Simulation summary

## Sr-doped antipolar orthorhombic Pbca Hf0.5Zr0.5O2 with 3.12% Sr on the cation sites and 1.56% charge-compensating O vacancies on the O sites, in-plane lattice fixed to the polar phase's (001) plane at -1% biaxial strain, most stable orientation of this phase, one Zr16Hf15SrO63 special quasirandom structure
DFT (LDA) results
remark: not checked against measurements
minimum pseudocubic lattice parameter: 4.953 Å
intermediate pseudocubic lattice parameter: 5.069 Å
pseudocubic long-axis length: 5.155 Å

## polar orthorhombic (Pca21) Hf0.5Zr0.5O2 with Al on 12.5% of the cation sites and compensating vacancies on 3.12% of the O sites, clamped to the polar phase's (001) plane at -2% biaxial strain, in its own lowest orientation, one quasi-random Hf14Zr14Al4O62 cell
r2SCAN+rVV10 results
remark: not checked against measurements
minimum pseudocubic lattice parameter: 4.897 Å
intermediate pseudocubic lattice parameter: 5.124 Å
pseudocubic long-axis length: 5.226 Å

## P42/nmc tetragonal Hf0.5Zr0.5O2, Ho on 12.5% of cation sites, compensating O vacancies on 3.12% of O sites, stress-free, Hf14Zr14Ho4O62 SQS supercell, one configuration
hybrid DFT (HSE06) results
remark: not checked against measurements; the tetragonal cell is distorted, and is tetragonal only on average
minimum pseudocubic lattice parameter: 5.115 Å
intermediate pseudocubic lattice parameter: 5.117 Å
pseudocubic long-axis length: 5.164 Å

## tetragonal P42/nmc HfO2 with Si and Ce substituting 3.12% and 3.12% of the cations, respectively, stress-free, Hf30SiCeO64 SQS supercell, one configuration
r2SCAN+rVV10 results
remark: not checked against measurements; the tetragonal cell is distorted, and is tetragonal only on average
minimum pseudocubic lattice parameter: 5.053 Å
intermediate pseudocubic lattice parameter: 5.073 Å
pseudocubic long-axis length: 5.200 Å

## La-doped antipolar orthorhombic Pbca Hf0.25Zr0.75O2 with 6.25% La on the cation sites and 1.56% charge-compensating O vacancies on the O sites, stress-free, Zr23Hf7La2O63 SQS supercell, one configuration
DFT (LDA) results
remark: not checked against measurements
minimum pseudocubic lattice parameter: 5.006 Å
intermediate pseudocubic lattice parameter: 5.067 Å
pseudocubic long-axis length: 5.229 Å

## monoclinic (P21/c) Hf0.5Zr0.5O2 with Ba on 6.25% of the cation sites and Nb on 12.5% of the cation sites, stress-free, one quasi-random Hf13Zr13Nb4Ba2O64 cell
DFT (LDA) results
remark: not checked against measurements; the monoclinic phase is strongly distorted
minimum pseudocubic lattice parameter: 5.109 Å
intermediate pseudocubic lattice parameter: 5.182 Å
pseudocubic long-axis length: 5.239 Å

## non-polar orthorhombic (Pbcn) HfO2 with Sr on 6.25% of the cation sites and compensating vacancies on 3.12% of the O sites, with the dopants filling adjacent cation planes in turn, normal to the polar phase's c axis, stress-free, Hf30Sr2O62 cell
DFT (r2SCAN) results
remark: not checked against measurements
minimum pseudocubic lattice parameter: 4.935 Å
intermediate pseudocubic lattice parameter: 5.247 Å
pseudocubic long-axis length: 5.714 Å

## antipolar orthorhombic (Pbca) ZrO2 co-doped with 3.12 cat.% Zn and 3.12 cat.% Mo, stress-free, Zr30ZnMoO64 SQS supercell, one configuration
DFT-PBEsol results
remark: not checked against measurements
minimum pseudocubic lattice parameter: 5.014 Å
intermediate pseudocubic lattice parameter: 5.067 Å
pseudocubic long-axis length: 5.236 Å

## orthorhombic antipolar HfO2 (space group No. 61, Pbca) containing tin on 6.25% of its cation sites, in-plane lattice fixed to the polar phase's (111) plane at +2% biaxial strain, most stable orientation of this phase, one Hf30Sn2O64 special quasirandom structure
DFT (r2SCAN) results
remark: not checked against measurements
minimum pseudocubic lattice parameter: 5.059 Å
intermediate pseudocubic lattice parameter: 5.102 Å
pseudocubic long-axis length: 5.279 Å

## tetragonal P42/nmc Hf0.5Zr0.5O2 with Al and Mo substituting 12.5% and 6.25% of the cations, respectively, stress-free, Hf13Zr13Al4Mo2O64 SQS supercell, one configuration
r2SCAN+rVV10 results
remark: not checked against measurements; the tetragonal cell is distorted, and is tetragonal only on average
minimum pseudocubic lattice parameter: 5.020 Å
intermediate pseudocubic lattice parameter: 5.035 Å
pseudocubic long-axis length: 5.215 Å

## antipolar orthorhombic (Pbca) HfO2 with Y on 12.5% of the cation sites and compensating vacancies on 3.12% of the O sites, with the dopants clustered on neighbouring sites, Hf28Y4O62 supercell, cell shape and volume relaxed to zero stress
DFT-PBEsol results
minimum pseudocubic lattice parameter: 5.038 Å
intermediate pseudocubic lattice parameter: 5.109 Å
pseudocubic long-axis length: 5.227 Å

## scandium- and hydrogen-doped HfO2 in the nonpolar Pbcn o-phase (6.25% of cation sites and 3.12% of anion sites, respectively), stress-free, Hf30Sc2O62H2 SQS supercell, one configuration
DFT (r2SCAN) results
remark: not checked against measurements
minimum pseudocubic lattice parameter: 4.907 Å
intermediate pseudocubic lattice parameter: 5.220 Å
pseudocubic long-axis length: 5.728 Å